Simulation summary

Nb$_2$Ti (space group I4/mmm, tetragonal); DFT-r2SCAN; a-axis length 3.308 angstrom; c-axis lattice parameter 9.699 angstrom
Zr$_7$As$_4$ (space group P-1, triclinic); DFT-r2SCAN; a-axis length 3.702 angstrom; lattice parameter b 8.343 angstrom; c-axis lattice parameter 15.11 angstrom
VNb$_2$TaN$_4$ (space group Pmm2, orthorhombic), point defect Pb$_{\mathrm{Ta}}$, 1 of 4 replaced; DFT-r2SCAN; a-axis length 2.931 angstrom; lattice parameter b 5.703 angstrom; c-axis lattice parameter 5.070 angstrom; ⟨d⟩ from the doped site to its 6 NNs 2.372 angstrom; relative change in mean atomic volume 2.627 %
La$_8$GeSe$_7$ (space group I4/mmm, tetragonal); DFT-r2SCAN; a-axis length 8.673 angstrom; c-axis lattice parameter 12.28 angstrom
AlB2-type Ga$_2$Ba (space group P6/mmm, hexagonal); DFT-r2SCAN; a-axis length 4.411 angstrom; c-axis lattice parameter 5.137 angstrom; density ρ 5.309 g/cc; average nearest-neighbor distance ⟨d$_{NN}$⟩ 2.904 angstrom; minimum interatomic distance 2.547 angstrom [measured: a = 4.432, c = 5.064 Å (AlB2 type)]
Ru3Co5 (space group Cmm2); DFT-r2SCAN; a-axis length 5.167 angstrom; lattice parameter b 8.230 angstrom; c-axis lattice parameter 4.483 angstrom
rhombohedral potassium metaniobate, point defect Li$_{\mathrm{Nb}}$, 1 of 7 replaced; DFT-r2SCAN; a-axis length 5.714 angstrom; c-axis lattice parameter 7.026 angstrom; ⟨d⟩ from the doped site to its 6 NNs 2.142 angstrom; relative change in mean atomic volume 1.790 %
V2WMoTe8 (space group P3m1), Cr substituting for Mo, 1 in 4; r²SCAN+rVV10 (remark: doubtful); a-axis length 3.579 angstrom; c-axis lattice parameter 28.10 angstrom; ⟨d⟩ from the doped site to its 6 NNs 2.697 angstrom; relative change in mean atomic volume 0.231 %
CoAl2S4 (space group I41/amd), Ge substituting for Al, 1 in 8; DFT-r2SCAN (remark: not the ground state); a-axis length 7.055 angstrom; c-axis lattice parameter 9.978 angstrom; ⟨d⟩ from the doped site to its 6 NNs 2.462 angstrom; relative change in mean atomic volume 0.245 %
Zn$_4$Au$_3$PdBa$_2$ (space group P-4m2, tetragonal); DFT-r2SCAN; a-axis length 4.664 angstrom; c-axis lattice parameter 10.22 angstrom
Ru$_{12}$Sc$_2$P$_7$ (space group P-6, hexagonal), point defect S$_{\mathrm{P}}$ (7-fold site), 1 of 14 replaced; DFT-r2SCAN; a-axis length 9.298 angstrom; c-axis lattice parameter 3.892 angstrom; ⟨d⟩ from the doped site to its 7 NNs 2.403 angstrom; relative change in mean atomic volume -0.012 %
SnAg$_7$ (space group Fm-3m, cubic), point defect Ge$_{\mathrm{Sn}}$, 1 of 4 replaced; DFT-r2SCAN; a-axis length 8.291 angstrom; ⟨d⟩ from the doped site to its 12 NNs 2.894 angstrom; relative change in mean atomic volume -0.895 %
La3CoBi (space group R-3m); DFT-r2SCAN; a-axis length 7.520 angstrom; c-axis lattice parameter 9.205 angstrom; density ρ 7.565 g/cc; average nearest-neighbor distance ⟨d$_{NN}$⟩ 2.878 angstrom; average bond length from Co to its 6 closest atoms 2.658 angstrom
PdSe$_6$I$_2$ (space group P-1, triclinic); HSE06+D3; a-axis length 4.716 angstrom; lattice parameter b 7.752 angstrom; c-axis lattice parameter 8.248 angstrom; density ρ 5.128 g/cc; average nearest-neighbor distance ⟨d$_{NN}$⟩ 2.413 angstrom; average interlayer spacing 6.675 angstrom
Ga$_3$Zn$_4$AgSr$_2$ (space group C222, orthorhombic), point defect Pb$_{\mathrm{Ga}}$ (5-fold site), 1 of 9 replaced; DFT-PBEsol; a-axis length 6.222 angstrom; lattice parameter b 6.204 angstrom; c-axis lattice parameter 10.60 angstrom; ⟨d⟩ from the doped site to its 5 NNs 2.793 angstrom; relative change in mean atomic volume 2.273 %
AlGa$_5$As$_4$Sb$_2$ (space group Pmm2, orthorhombic), point defect P$_{\mathrm{Sb}}$ (next to 2 Al and 2 Ga), 25% P substitution; DFT-HSE06; a-axis length 4.092 angstrom; lattice parameter b 4.093 angstrom; ⟨d⟩ from the doped site to its 4 NNs 2.401 angstrom; relative change in mean atomic volume -3.021 %